- α-potassium holmium double tungstate: the study of doping limits (r²SCAN, against HSE06's band edges) n-type pinning energy below the CBM 0.04 eV, Fermi-level limit for hole doping, measured upward from the top of the valence band 1.60 eV
- Ag3PSe4 (Pmn21): the study of doping limits (r²SCAN, against HSE06's band edges) n-type pinning energy below the CBM 0.72 eV, Fermi-level limit for hole doping, measured upward from the top of the valence band -0.05 eV
- Cu2CdSiTe2S2 (C2): the study of doping limits (r²SCAN, against HSE06's band edges) n-type pinning energy below the CBM 1.00 eV, Fermi-level limit for hole doping, measured upward from the top of the valence band -0.12 eV, minimum of the electron and hole doping limits -0.12 eV
- InNbO4 (P2/c): the study of doping limits (r²SCAN, against HSE06's band edges) n-type pinning energy below the CBM 0.27 eV
- GeCl2F2 (C2/c): the study of doping limits (r²SCAN+rVV10, against HSE06's band edges) n-type pinning energy below the CBM 0.91 eV, Fermi-level limit for hole doping, measured upward from the top of the valence band 0.37 eV
- Ca2Mg2As2O (I4/mmm): the study of doping limits (r²SCAN, against HSE06's band edges) n-type pinning energy below the CBM -0.35 eV, Fermi-level limit for hole doping, measured upward from the top of the valence band -0.05 eV
- kesterite AgCuZnSnSe4: the study of doping limits (r²SCAN+rVV10, against HSE06's band edges) n-type pinning energy below the CBM 0.14 eV, Fermi-level limit for hole doping, measured upward from the top of the valence band 0.13 eV
- Ho2MgTiO6 (P21/c): the study of doping limits (r²SCAN, against HSE06's band edges) n-type pinning energy below the CBM 0.31 eV, Fermi-level limit for hole doping, measured upward from the top of the valence band 1.87 eV